compound & symmetry & system & functional & remark & result \\
\hline
1T-TiS$_{2}$ & - & - & GFN1-xTB (tight binding) & doubtful: it relaxed to a cell whose proportions differ from the given one's by over 8% & density of states N(E) averaged over approximately E$_{F}$ ± 0.2 eV 1.669 states/eV per atom; ⟨v$_{F}$⟩ 0.491 10⁵ m/s \\
SrSbAs & Cmcm & - & r2SCAN meta-GGA & doubtful & density of states N(E) averaged over approximately E$_{F}$ ± 0.2 eV 0.265 states/eV per atom \\
titanium copper boride (TiCuB) & Cmcm & - & BEEF-vdW & - & density of states N(E) averaged over approximately E$_{F}$ ± 0.2 eV 0.371 states/eV per atom \\
TaCo2B2 & I4/mmm & -2.25% biaxial strain in the (110) plane, other dimensions held & HSE03 & - & density of states N(E) averaged over approximately E$_{F}$ ± 0.2 eV 0.341 states/eV per atom; strain energy 25.58 meV atom⁻¹; mean in-plane normal stress in the tension-positive convention -20.49 GPa \\
W2IrNi & Pmm2 & +3% uniaxial strain along [100], other dimensions held & r²SCAN+SOC & - & density of states N(E) averaged over approximately E$_{F}$ ± 0.2 eV 0.645 states/eV per atom; ⟨v$_{F}$⟩ 4.047 10⁵ m/s; strain energy 21.01 meV atom⁻¹; uniaxial stress (tension positive) 15.15 GPa \\
W2Ti & Cmmm & on the lattice of W2Mo & r2SCAN meta-GGA & - & density of states N(E) averaged over approximately E$_{F}$ ± 0.2 eV 1.059 states/eV per atom; Drude plasma energy ħω_p averaged over directions 6.505 eV; orientationally averaged ρλ figure of merit 6.317 10⁻¹⁶ Ω m² \\
barium bismuth arsenide (BaBiAs) & P2$_{1}$/m & - & r²SCAN+SOC & doubtful & density of states N(E) averaged over approximately E$_{F}$ ± 0.2 eV 0.338 states/eV per atom \\
TiAg & Pmma & - & LDA+SOC & - & density of states N(E) averaged over approximately E$_{F}$ ± 0.2 eV 1.422 states/eV per atom; max. atomic spin moment m$_{s}$ 0.394 μ_B; highest atom-resolved orbital moment m$_{L}$ in absolute value 0.004 μ_B \\
Nb3Rh & Fm-3m & - & HSE06 hybrid DFT & - & density of states N(E) averaged over approximately E$_{F}$ ± 0.2 eV 0.482 states/eV per atom; ⟨v$_{F}$⟩ 3.735 10⁵ m/s \\
NbTiGeSi$_{3}$ & C2 & - & r²SCAN+D3(BJ) & - & density of states N(E) averaged over approximately E$_{F}$ ± 0.2 eV 0.239 states/eV per atom \\
Ta-Ni-Co compound Ta$_{4}$NiCo & I422 & +0.5% axial strain in the [001] direction & BEEF-vdW & - & density of states N(E) averaged over approximately E$_{F}$ ± 0.2 eV 0.964 states/eV per atom; strain energy 0.361 meV atom⁻¹; uniaxial stress (tension positive) 1.526 GPa \\
hafnium tantalum nitride (Hf$_{3}$TaN) & Pm$\bar{3}$m & - & DFT (PBEsol) & - & density of states N(E) averaged over approximately E$_{F}$ ± 0.2 eV 0.565 states/eV per atom; VRH shear modulus G 103.9 GPa; polycrystalline Young's modulus (Hill) 261.6 GPa; second-order elastic constant C$_{11}$ 297.3 GPa; second-order elastic constant C$_{12}$ 122.9 GPa; second-order elastic constant C$_{44}$ 116.7 GPa \\
Pd-Li compound Pd$_{5}$Li & Cmmm & - & DFT (PBEsol) & - & density of states N(E) averaged over approximately E$_{F}$ ± 0.2 eV 1.150 states/eV per atom; VRH shear modulus G 58.87 GPa; polycrystalline Young's modulus (Hill) 157.6 GPa; Poisson's ratio from the Hill-averaged bulk and shear moduli 0.338; polycrystalline longitudinal sound velocity 4.774 km/s; transverse sound velocity v$_{t}$ of the polycrystalline aggregate 2.360 km/s \\
Mg-Cu-Au compound Mg$_{2}$CuAu$_{4}$ & I4/mmm & - & HSE06 hybrid DFT & doubtful & density of states N(E) averaged over approximately E$_{F}$ ± 0.2 eV 0.303 states/eV per atom \\
barium calcium tantalum oxide (Ba$_{2}$CaTaO$_{6}$) & C2/m & - & DFT-LDA & - & density of states N(E) averaged over approximately E$_{F}$ ± 0.2 eV 0.946 states/eV per atom \\
Mg-Ga compound Mg$_{3}$Ga & I4/mmm & - & LAK & - & density of states N(E) averaged over approximately E$_{F}$ ± 0.2 eV 0.369 states/eV per atom; ⟨v$_{F}$⟩ 10.67 10⁵ m/s \\
BaGe2 & P-3m1 & on the lattice of BaSi2 & SCAN & - & density of states N(E) averaged over approximately E$_{F}$ ± 0.2 eV 0.122 states/eV per atom \\
zirconium indium nitride (Zr$_{2}$InN) & R$\bar{3}$m & - & DFT (PBEsol) & - & density of states N(E) averaged over approximately E$_{F}$ ± 0.2 eV 0.441 states/eV per atom; ⟨v$_{F}$⟩ 3.675 10⁵ m/s \\
PtCoO2 & R-3m & - & MS2 & - & density of states N(E) averaged over approximately E$_{F}$ ± 0.2 eV 0.133 states/eV per atom \\
Zn-Y-Sc compound ZnY$_{2}$Sc & P4/mmm & - & MS-B86bl & - & density of states N(E) averaged over approximately E$_{F}$ ± 0.2 eV 1.391 states/eV per atom; ⟨v$_{F}$⟩ 2.110 10⁵ m/s \\
Au2In2BiSb & P-4m2 & +2% biaxial strain in the (001) plane & r2SCAN meta-GGA & - & density of states N(E) averaged over approximately E$_{F}$ ± 0.2 eV 0.344 states/eV per atom; strain energy 5.887 meV atom⁻¹; mean in-plane normal stress in the tension-positive convention 1.839 GPa \\
Sc3GaO & Pmmm & - & MS2 & - & density of states N(E) averaged over approximately E$_{F}$ ± 0.2 eV 0.505 states/eV per atom \\
platinum palladium arsenide (PtPd$_{5}$As) & P4/mmm & - & optB88-vdW & - & density of states N(E) averaged over approximately E$_{F}$ ± 0.2 eV 0.681 states/eV per atom \\
AlB2-type ZrB$_{2}$ & - & under +4.5% shear between [11$\bar{2}$0] and [1$\bar{1}$00] & HSE06 hybrid DFT & - & density of states N(E) averaged over approximately E$_{F}$ ± 0.2 eV 0.082 states/eV per atom; strain energy 18.06 meV atom⁻¹; shear stress 12.66 GPa \\